ZrPd2O6 in P-31m (-1% [1-100] uniaxial strain) was studied in r2SCAN meta-GGA, where its frequency of the lowest Γ-point optical mode (negative values denote imaginary frequencies) equals 196.4 cm^-1, its ε_∞ (isotropic average) equals 8.672 and its isotropically averaged refractive index n(λ → ∞) equals 2.945.
Cs2Na2SeTe in P4mm was studied in DFT (PBEsol), where its E_form equals -1.1 eV/atom.
K2S2O5 in P2_1/m (-2.25% isotropic strain within the (001) plane) was studied in DFT (PBEsol), where its total energy per atom referenced to zero strain equals 2.874 meV atom⁻¹ and its direction-averaged in-plane stress σ_ip (positive for tension) equals -1.083 GPa.
BaCdF4 in Cmc2_1 was studied in HSE06+BSE, where its lowest direct exciton binding energy equals 1.146 eV, its first bright exciton energy E_X equals 4.955 eV and its refractive index at 589 nm including excitonic effects equals 1.607.